## CsSnS3, slab model of the (110) surface, approx. thickness 7 Å, O instead of the outermost S
hybrid DFT (HSE06) results
electron affinity: 2.26 eV

## SrNiCuSi in #187
DFT-PBEsol results
elastic constant C33: 119.0 GPa
elastic constant C44: 17.77 GPa
Poisson's ratio (Hill average): 0.284
longitudinal speed of sound in a polycrystal: 4.947 km/s
transverse speed of sound in a polycrystal: 2.715 km/s
elastic Debye temperature: 340.7 K

## MgHf2In3 in Cmmm, (100) surface, 6.2 Å film
hybrid DFT (HSE06) results
computed band gap: 0.00 eV

## V2MoFe in #225, substitutional Mn on the Fe site, site fraction 1/8
vdW-DF2 results
density of states within about 0.4 eV of the Fermi level: 0.736 states/eV per atom

## ordered Si0.5Ge0.375Sn0.125 in #38, neutral Si vacancy (next to 4 Si), 32-atom supercell, elemental reference states
GAM results
remark: doubtful: it includes the strain energy of another functional's geometry
formation energy: 0.88 eV

## SnGe4SiN8 in #82, neutral Ge vacancy, 28-atom supercell, elemental reference states
DFT (r2SCAN) results
formation energy: 7.73 eV

## NbIrCo4 in #216, neutral Ir on the Co site, 24-atom supercell, elemental reference states
hybrid DFT (HSE06) results
remark: doubtful: it includes the strain energy of another functional's geometry
formation energy: -0.63 eV

## MnRhCoGa in #216, (110) facet, 6.2 Å slab
DFT-PBEsol results
work function: 4.66 eV

## beta-PbO2 in P42/mnm, (100) surface, 12.5 Å film
DFT (LDA) results
remark: doubtful: it includes the strain energy of another functional's geometry
surface energy: 1.13 J/m2

## Ti7CuAl6 in P2/m, neutral Al vacancy (site 3 of 3), 28-atom cell
r²SCAN+rVV10 results
density of states within about 0.4 eV of the Fermi level: 0.902 states/eV per atom

## PdNiGe in #129, substitutional Si on the Ge site, site fraction 1/8
DFT (r2SCAN) results
lattice constant a: 3.600 Å
lattice constant c: 6.196 Å
mean distance from the doped site to its 9 nearest neighbours: 2.443 Å
change in volume per atom: -0.842 %

## W2MoReS8 in #44
rev-vdW-DF2 results
remark: doubtful: the average over energy may be far from the value at the Fermi level itself, and can even change the other way
density of states within about 0.4 eV of the Fermi level: 0.248 states/eV per atom

## YNp3H8 in #221
MACE-MPA-0 (machine-learned potential) results
shear modulus (Hill average): 29.65 GPa
Young's modulus (Hill average): 77.77 GPa
highest zone-centre vibration of the computed cell: 1057 cm⁻¹
energy of mixing from NpH2 and YH2 in the Fm-3m structure: 7.534 meV/atom
Poisson's ratio (Hill average): 0.311
longitudinal speed of sound in a polycrystal: 3.426 km/s

## Hf2SnS3Se3 in #156, neutral Se on the S site (site 1 of 3), 63-atom supercell, elemental reference states
optB88-vdW results
remark: doubtful: it includes the strain energy of another functional's geometry
formation energy: 0.66 eV

## TiMo6Co in C2/m, neutral Mo vacancy (next to 3 Co, 10 Mo and 1 Ti), 24-atom cell
DFT (r2SCAN) results
spin polarisation near the Fermi level: 7.49 %
net spin moment of the cell: 5.513 μB
largest spin moment on one atom: 1.780 μB

## MgZn2Te3 in #9
HSE12s results
computed band gap: 2.58 eV

## Rh2Cu5 in #15, (110) facet, 8.3 Å slab
r²SCAN+D3(BJ) results
work function: 4.77 eV

## PdCuAl2 in #123, neutral Pd vacancy, 32-atom supercell
TM results
density of states within about 0.4 eV of the Fermi level: 0.222 states/eV per atom

## NbAlC in #129, (110) facet, 11.1 Å slab
hybrid DFT (HSE06) results
remark: doubtful: it includes the strain energy of another functional's geometry
surface energy: 1.27 J/m2

## Sr2CN2F2 in #164
optB88-vdW results
computed band gap: 3.59 eV

## In6GaN7 in Imm2, neutral In interstitial, 28-atom cell
DFT-PBEsol results
computed gap between filled and empty levels: 0.000 eV

## ordered Ga0.5Al0.5Sb in #160, substitutional Sn on the Ga site (site 2 of 2), site fraction 1/8
r²SCAN+SOC results
computed widest gap near the Fermi level: 0.323 eV
computed gap between filled and empty levels: 0.000 eV

## NpIr2Si2 in #129
DFT-PBEsol results
remark: not the ground state
density of states within about 0.4 eV of the Fermi level: 1.613 states/eV per atom
spin polarisation near the Fermi level: 67.33 %
largest spin moment on one atom: 3.306 μB

## C15 NbCo2 in Fd-3m, Sb substituting for Nb, 1 in 8
DFT-PBEsol results
remark: doubtful: the cells may be in different spin or electronic states, so their differences needn't come from the stated change
substitution energy: 0.52 eV

## ordered Rb0.5K0.5C in #62, (010) facet, 14.3 Å slab
DFT (LDA) results
electron affinity: 1.05 eV

## Cu2SnS3, slab model of the (010) surface, slab thickness of about 11 Å, surface indexed in the ordered cell
DFT-PBEsol results
work function: 4.76 eV

## Zn3Ga2Ge3N8 in #81
r²SCAN+rVV10 results
formation energy: -0.43 eV/atom

## Y2Cu2GeSn in P3m1, (11-20) surface, 6.5 Å film
DFT (r2SCAN) results
density of states within about 0.2 eV of the Fermi level: 0.535 states/eV per atom

## L12 PdCu3 in Pm-3m, Li substituting for Pd, 1 in 8
PET-OMat-S (machine-learned potential) results
substitution energy: 0.22 eV

## YSc3In2N6 in #164, neutral In vacancy, 36-atom supercell, elemental reference states
SCAN+rVV10 results
remark: doubtful: it includes the strain energy of another functional's geometry
formation energy: 5.67 eV

## ordered InAs0.5Sb0.5 in #129, (100) facet, 8.5 Å slab
hybrid DFT (HSE06) results
work function: 4.53 eV

## Ti2Ag in I4/mmm, Ga substituting for Ti, 1 in 18
DFT (r2SCAN) results
density of states within about 0.4 eV of the Fermi level: 0.696 states/eV per atom